Calculations on GaS(0001) on a hexagonal BN(0001) substrate with r2SCAN+rVV10 yield a work of separation of 0.280 J/m², a shortest distance across of 3.40 Å and an interface dipole of 0.182 eV.
Calculations on VRh3(110)/rhombohedral LaAlO3(11-20) with r2SCAN+rVV10 with HSE06 band edges (remark: this method failed a lab check: a barrier's change between two metals on one substrate) yield an electron barrier of 1.65 eV and a hole barrier of 3.60 eV.
In experiments on TaN (Fm-3m), the band gap is 0 eV (NaCl type, a metal, no gap). Calculations on δ-tantalum mononitride with DFT (r2SCAN) yield a calculated band gap of 0.00 eV.
With r2SCAN+rVV10 with HSE06 band edges, we obtain for I41/a CaZnF4(001) on Fd-3m Gd2Ti2O7(100) (remark: 4f levels left out) a valence offset (film less substrate) of -3.30 eV and a conduction offset (film less substrate) of 0.0292 eV.
With r2SCAN+rVV10 with HSE06 band edges, we obtain for InGaSb2(100) [zincblende (110)]/AlInP2(112) [zincblende (110)] a valence offset (film less substrate) of 0.727 eV and a conduction offset (film less substrate) of -1.35 eV.
Calculations on Fm-3m Cu(100) on Im-3m Li(100), fit 2 with r2SCAN+rVV10 yield a work of separation of 2.02 J/m², a shortest distance across of 2.46 Å and a contact potential of 1.55 eV.
With r2SCAN+rVV10, we obtain for NdZn(110) on a hexagonal GaN(11-20) substrate (remark: this method failed a lab check: work of separation) a work of separation of 2.03 J/m².
Calculations on Ru(10-11) on a Cu(100) substrate, coincidence cell 2 with r2SCAN+rVV10 yield a work of separation of 4.24 J/m², a shortest distance across of 2.47 Å and a contact potential of 0.497 eV.
Calculations on the (001) surface of MgPd2 (I4/mmm) with DFT (r2SCAN) yield a work function of 4.66 eV.
With r2SCAN+rVV10, we obtain for Fe(111) on a Li2Te(111) substrate (remark: this method failed a lab check: work of separation) a work of separation of 1.03 J/m².
Calculations on Pt2B(10-10) on a BeS(110) substrate with r2SCAN+rVV10 yield a shortest distance across of 1.94 Å and an interface dipole of 0.722 eV.
With DFT (r2SCAN), we obtain for Hf1 In2 Rh1 Ru2 (P4/mmm) a density of 11.91 g/cm³, an energy above competing phases of 33 meV/atom, a cohesive energy of 5.38 eV/atom and a states at Fermi level of 0.29 per eV per atom.
With r2SCAN+rVV10 with HSE06 band edges, we obtain for Au(111)/TaON(100) (remark: this method failed a lab check: a barrier's change between two metals on one substrate) an electron barrier of 0.504 eV and a hole barrier of 2.57 eV.
With DFT (r2SCAN), we obtain for Ga on amorphous Al2O3 (remark: a learned potential made the glass; this method failed a lab check: effective work function on HfO₂) an effective work function of 3.98 eV.
With r2SCAN with HSE06 band edges, we obtain for a MoN/Ge(111) Schottky junction (remark: this method failed a lab check: a barrier's change between two nitrides or other such compounds on Si or Ge) an electron barrier of 0.752 eV and a hole barrier of -0.0995 eV.
Calculations on SrF2(111) on a SiO2(001) (P41212) substrate with r2SCAN+rVV10 yield a shortest distance across of 1.62 Å and an interface dipole of -2.62 eV.
With r2SCAN+rVV10, we obtain for Ti(0001) on a ZnSiN2(010) substrate, coincidence cell 2 a shortest distance across of 2.02 Å and an interface dipole of 0.460 eV.
With r2SCAN+rVV10 with HSE06 band edges, we obtain for MgAl2O4(110)/AlGaAs2(112) [zincblende (110)] a valence offset (film less substrate) of -3.91 eV and a conduction offset (film less substrate) of 1.61 eV.
Calculations on P-3m1 CaO2H2(0001) on P21/m V2O5(001) with r2SCAN+rVV10 with HSE06 band edges yield a valence offset (film less substrate) of 1.65 eV and a conduction offset (film less substrate) of 4.96 eV.
Calculations on Au(111)/PbI2(0001) with r2SCAN+rVV10 with HSE06 band edges (remark: this method failed a lab check: a barrier's change between two metals on one substrate) yield an electron barrier of 0.0708 eV and a hole barrier of 2.13 eV.
Calculations on SrTiO3(100)/hexagonal MoS2(0001) with r2SCAN+rVV10 with HSE06 band edges yield a valence offset (film less substrate) of -1.19 eV and a conduction offset (film less substrate) of 0.701 eV.
Calculations on Al2 C4 O1 Si3 (P21) with r2SCAN+rVV10 yield a bulk modulus of 198 GPa.
Calculations on BiOBr(001) on a TlInS2(0001) substrate with r2SCAN+rVV10 yield a work of separation of 0.194 J/m², a shortest distance across of 3.61 Å and an interface dipole of 0.335 eV.
Calculations on MgF2(101)/Gd3GaO6(110) with r2SCAN+rVV10 with HSE06 band edges (remark: 4f levels left out) yield a valence offset (film less substrate) of -3.59 eV and a conduction offset (film less substrate) of 0.720 eV.